Crystal & System & Theory & Remark & Harmonic wavenumber [cm⁻¹] & Harmonic frequency with ¹⁵N substituted for ¹⁴N at both N atoms of the defect [cm⁻¹] \\
\hline
periclase (magnesium monoxide) & N atom occupying an O lattice site complexed with a N atom occupying an O lattice site (N$_{\mathrm{O}}$–N$_{\mathrm{O}}$), charge +3, C2v symmetry, local vibrational mode: the 2nd highest of 2, an asymmetric Mg-N-Mg stretch & DFT-r2SCAN & its lab check passed, but had no case like this & 776 & 766 \\